DFT results

Task: estimate the DFT (r2SCAN) result for an O atom (bonded to 1 In, 2 Ga and 1 Zn; to 1 In and 2 Ga without the defect; 3.62 Å from the defect) at interstitial H (charge +1; as a hydroxyl; nearest metals Zn at 2.6 Å, Ga at 2.7 Å, In at 2.7 Å, Zn at 2.7 Å and Zn at 2.8 Å) in a-InGaZnO$_4$ cooled at a rate of 270 × 10¹² K/s (remark: not checked against measurements; a learned potential made the glass; without the cell's charged background, about 0.2 eV higher per unit of positive charge; with the core hole its sign may differ).
Answer: initial-state O 1s binding energy relative to the average for oxygen in the defect-free film 0.28 eV and initial-state contribution to the O 1s binding energy shift, referenced to the same atom with no defect present 0.18 eV